DFT results

Crystal, Case, Method, Remark, 298 K reaction enthalpy [eV]
reaction Ir(acac)(CO)2(g) + 1/2 chd(g) → Ir(s) + Hacac(g) + 1/2 C6H6(g) + 2 CO(g), "Hacac: acetylacetone (enol), acac: acetylacetonate, chd: 1,3-cyclohexadiene", ωB97M-V with measured sublimation enthalpies, this method missed its lab check, 0.30